DFT results

formula; symmetry; case; method; remark; calculated VBM–CBM gap [eV]; observed
ordered In₀.₅Ga₀.₅At₃; C2, No. 5; -; RS-DDH+SOC; -; 0.85; -
zinc lead tin telluride (ZnPbSn₂Te₄); P2/m, No. 10; -; r2SCAN-L; -; 0.00; -
Al₂B₅N₆P; R3m, No. 160; -; HSE06 hybrid DFT; doubtful; 0.27; -
ordered CdSe₀.₅Te₀.₅; R3m, No. 160; +1% uniaxial strain parallel to [0001]; r2SCAN meta-GGA; -; 0.60; -
CaGaAlSe₂S₂; P2₁, No. 4; (010) plane strained biaxially by -1.6%; HSE06 hybrid DFT; -; 2.27; -
gallium monosulfide; Pnnm, No. 58; ε = +2% along [100], all other strain components zero; HSE06 hybrid DFT; -; 2.53; unstrained GaS (P63/mmc): band gap 2.4 eV (approximate)
O1-nickel(IV) oxide; P-3m1, No. 164; ε = +1.6% along [1-100], all other strain components zero; M06-SX; -; 3.00; -
rock salt aluminium nitride; -; -3% biaxial strain in (110), no Poisson relaxation; QSGW; -; 6.90; unstrained AlN (wurtzite, P63mc): band gap 6.2 eV (300 K, direct)
zirconium palladium germanide (ZrPdGe); P6₃mc, No. 186; -; HSE06 hybrid DFT; -; 0.00; -
Ti2Pd; Fmmm; -; TM; -; 0.00; -
Cs₂NaAsF₆; Fm-3m, No. 225; -; GLLB-SC; -; 7.33; -
FrGaO2; I-42d; -2.4% biaxial strain in the (001) plane; SG4; -; 2.81; -